Computed values

Calculations on hexagonal YbNiAl [P-62m, hexagonal] with SevenNet-0 (machine-learned potential) yield a formation energy of -0.46 eV/atom.

With MS-PBEl, we obtain for the (110) surface of LaYAgAl [F-43m] (7.8 Å film) (remark: doubtful: it includes the strain energy of another functional's geometry) an E_surf of 0.88 J/m2.

With optB88-vdW, we obtain for a neutral La vacancy in LaAuSi [P63mc] (24-atom cell) an electronic density of states near the Fermi level (within about 0.4 eV) of 0.641 states/eV per atom.

Calculations on Gd at the W position (Gd_W) in tetragonal barium tungsten oxide (1 in 4) with TASK yield a total spin magnetic moment of the cell of 4 Bohr magnetons and a max. atomic spin moment ms of 6.730 Bohr magnetons.

With r2SCAN, we obtain for hexagonal Zr₃Ti₃CoS₂ [P-62m, hexagonal] a formation energy of -0.93 eV/atom.

With LDA, we obtain for the (010) surface of YRhGa [Pnma] (6.4 Å film) (remark: doubtful: it includes the strain energy of another functional's geometry) an E_surf of 1.67 J/m2.

With PBEsol, we obtain for a (100) film of Ba₃Sr₂Pt (about 9 Å thick (on the ordered crystal's own axes), with Rb for the outermost Ba) a mean nearest-neighbor separation of 3.401 angstrom, a thickness d from the bottommost to the topmost atom of 7.747 angstrom and a dNN between a substituted site and the rest of the film of 3.236 angstrom.

Calculations on the (100) surface of W3CrB4 [Imm2] (7.7 Å film) with HSE06 yield a calculated Eg of 0.00 eV.

Calculations on orthorhombic YB [Cmcm, orthorhombic] with r2SCAN yield an a of 3.567 angstrom, a b lattice parameter of 12.97 angstrom and a c-axis lattice parameter of 3.192 angstrom.

With HSE06, we obtain for a neutral Co vacancy (V_Co) (site 2 of 4) in trigonal TaNb₂WCo₈ [P3m1, trigonal] (36-atom cell) an electronic density of states near the Fermi level (within about 0.4 eV) of 0.485 states/eV per atom, a spin polarisation in the vicinity of the Fermi level of -0.81 %, a total spin magnetic moment of the cell of 49.62 Bohr magnetons and a max. atomic spin moment ms of 2.123 Bohr magnetons.

With PBEsol, we obtain for orthorhombic TlFeBr₃ [Pnma, orthorhombic] a V/N of 26.1 Å^3/atom.

With r²SCAN+SOC, we obtain for C at the N position (C_N) (next to 3 Hf and 3 Zr) in rhombohedral ordered Hf₀.₃₇₅Zr₀.₆₂₅N [R-3m, rhombohedral] (1 in 16) an electronic density of states near the Fermi level (within about 0.4 eV) of 0.297 states/eV per atom.

Calculations on a (100) film of YbRu₂Si₂ (about 8 Å thick) with PBEsol yield a work function φ of 4.37 eV.

Calculations on LaCrOSe2 [C2/m] with r²SCAN+rVV10 yield a calculated Eg of 0.00 eV.

Calculations on LiAg3Cu2P2S8 [C2] with r2SCAN yield a calculated Eg of 1.80 eV.

Calculations on a neutral Rh antisite on the Sn site (Rh_Sn) in hexagonal Rh₃Sn [P6₃/mmc, hexagonal] (24-atom cell) with PBEsol yield an electronic density of states near the Fermi level (within about 0.4 eV) of 1.037 states/eV per atom.

Calculations on hexagonal BaPdAs (11-20) [P-6m2, hexagonal] (4.3 Å film) with r2SCAN yield a work function φ of 3.47 eV.

Calculations on orthorhombic TaIr [Pmma, orthorhombic] with MS1 (remark: doubtful: it includes the strain energy of another functional's geometry) yield a formation energy of -0.60 eV/atom.

With r2SCAN, we obtain for tetragonal aluminium nitride (AlN) [P4₂/mnm, tetragonal] a modulus of rigidity (Hill average) of 108.2 GPa, a VRH-averaged elastic modulus E of 275.0 GPa, a C11 of 284.1 GPa, a C12 of 152.4 GPa, a C13 of 129.2 GPa and a C33 of 432.8 GPa. Measurements on AlN (P63mc) find a shear modulus of 131 GPa (ceramic, average over several tests, plate impact tests). Measurements on AlN (hexagonal, P63mc) find a Young's modulus of 350 GPa (ceramic).

Calculations on rhombohedral AlPSe₃ [R3, rhombohedral] with LDA yield a hole conductivity effective mass (directional harmonic mean) of 0.523 mₑ.

With optPBE-vdW, we obtain for trigonal TaNb₂VN₄ (11-20) [P3m1, trigonal] (5.8 Å film) (remark: doubtful: it includes the strain energy of another functional's geometry) an E_surf of 3.02 J/m2.

With r2SCAN, we obtain for orthorhombic Y₃RhPd₂InSn₂ [Amm2, orthorhombic] an electronic density of states near the Fermi level (within about 0.2 eV) of 0.478 states/eV per atom.

With TM, we obtain for Hf substituting for Ca in CaRuPd2Ga4 [R-3m] (1 in 4) (remark: doubtful: it includes the strain energy of another functional's geometry) a ΔE_sub of 0.65 eV.

With HSE06, we obtain for tetragonal Pd₄Au₃Al (100) [I4/mmm, tetragonal] (6.1 Å film) (remark: doubtful: it includes the strain energy of another functional's geometry) an E_surf of 1.27 J/m2.